DFT results

Within LAK on r2SCAN geometries, an O atom (bonded to 2 In and 2 Zn; 3.91 Å from the defect) at an O vacancy with one H 2.9 Å away (charge -1; as H on metal; the missing O was bonded to 2 In, 1 Ga and 1 Zn; the metals nearest to the vacant site are In at 1.4 Å, Ga at 1.7 Å, In at 2.5 Å, Zn at 2.5 Å and In at 3.6 Å) in amorphous InGaZnO_x (In/Ga/Zn molar ratio 3/1/1) (remark: such values missed their lab check; a learned potential made the glass; metals trap two of the electrons, and in HSE06 such forms are almost never as stable as charge +1) is found to have a quadrupole coupling C_Q of ¹⁷O of 1.15 MHz.
A surface Pt atom (bonded to H and 9 Pt, and to Si of the adsorbate; 0.1 Å above the adsorbate-free surface's top heavy atom; one of 3 alike) beside reacted Si2H6 (split into 2 × SiH (on Pt) and 4 × H (on Pt)) on bare Pt(111) (coverage 0.94 per nm²) was studied in r2SCAN on r2SCAN+rVV10 geometries (remark: other products may be lower), where its Bader charge of Pt (ground state) equals -0.45 e and its Bader charge of Pt (with the core hole, counting its charge) equals -0.30 e.
Within r2SCAN, an O atom (of a hydroxyl; neighbours Zn at 1.97 Å (which has 4 O), Zn at 2.08 Å (5 O), Zn at 2.21 Å (5 O); H at 0.976 Å; 0.98 Å from the defect) at interstitial H (charge +1; as a hydroxyl; nearest metals Zn at 2.4 Å, Zn at 2.5 Å, Zn at 2.5 Å, Zn at 2.7 Å and In at 3.2 Å) in amorphous InGaZnO_x (In/Ga/Zn molar ratio 1/1/4) (remark: not checked against measurements; a learned potential made the glass; without the cell's charged background, about 0.2 eV higher per unit of positive charge; with the core hole its sign may differ) is found to have an initial-state O 1s binding-energy shift (relative to its element's mean in the defect-free film) of 1.09 eV and an initial-state O 1s binding-energy shift (relative to the same atom without the defect) of 1.15 eV.
Within HSE06-D3(BJ)//r2SCAN+rVV10, the etch reaction ZnF2(s) + 2 H2O(g) → Zn(OH)2(g) + 2 HF(g) of ZnF2(s) [P42/mnm] (remark: only r2SCAN+rVV10 has a lab check's verdict) is found to have an overall reaction energy per atom removed of 3.18 eV.
An O atom (bonded to 2 Ga and 1 Zn at 1.83 to 1.88 Å) in amorphous InGaZnO_x (In/Ga/Zn molar ratio 1/4/1) (defect-free quenched configuration #4) was studied in LAK on r2SCAN geometries (remark: such values missed their lab check; a learned potential made the glass), where its quadrupole coupling C_Q of ¹⁷O equals 4.49 MHz.
A complex of an iron dopant on a gallium site and a vacancy on the gallium sublattice in wurtzite GaN [P63mc] (spin-polarized, total moment 3 μB at charge state +1 and 2 μB at charge state 0) was studied in HSE06 (remark: the spin is unsure; may be a broken-symmetry spin state; such values missed their lab check), where its relaxation energy (charge +1, from the geometry of charge 0) equals 0.50 eV, its Huang Rhys factor (charge +1, from the geometry of charge 0) equals 12, its effective phonon energy (charge +1, along the +1/0 configuration coordinate) equals 32 meV, its relaxation energy (charge 0, from the geometry of charge +1) equals 0.35 eV, its Huang Rhys factor (charge 0, from the geometry of charge +1) equals 9.2 and its effective phonon energy (charge 0, along the +1/0 configuration coordinate) equals 28 meV.
The reaction O-As(NMe2)2* + H2O → O-As(NMe2)(OH)* + HNMe2 (co-reactant's ligand exchange; following O-H* + As(NMe2)3 → O-As(NMe2)2* + HNMe2; the grafted As is bonded to one O of the surface) on α-cristobalite SiO2(101) slab with 4.9 single Si–OH groups per square nanometer of surface (1.63 nm² surface cell) was studied in r2SCAN+rVV10 (remark: not checked against measurements), where its adsorption energy before reaction (negative if bound) equals -0.80 eV, its reaction energy (from the separated reactants to the separated products) equals 0.08 eV, its reaction energy (from the separated reactants to the separated products, at the best site found) equals -0.27 eV and its reaction energy (from the separated reactants to the adsorbed products, before desorption) equals 0.18 eV.
Within HSE06, a complex of a gallium dopant on an aluminum site and a vacancy on the aluminum sublattice in α-Al2O3 [R-3c] (charge 0, spin 3/2, about C1 symmetry, nucleus: O with 3 Al at 1.85 to 2.06 Å and 1 Ga at 2.05 Å, 2.34 Å from the atom with the most spin) (remark: a state with opposed spins is lower; the ground state is unsure) is found to have an isotropic ¹⁷O hyperfine coupling a of -10.6 MHz, an axial ¹⁷O hyperfine coupling b (A∥ = a + 2b) of -8.06 MHz, a quadrupole coupling eQVzz/h of ¹⁷O of 3.41 MHz, a field-gradient asymmetry η of 0.62, a net spin on the atom (in its Voronoi cell) of 0.139 electrons and a net s spin on the atom (in its PAW sphere) of 0.005 electrons.